Simulation summary

r²SCAN+rVV10 predicts that C₆H₆N₄S₄ (C2/c) has an energy spacing of the two uppermost valence bands of 0.00 eV.

DFT (r2SCAN) gives IrScBa₃O₆ (R-3c) an energy spacing of the two uppermost valence bands of 0.02 eV.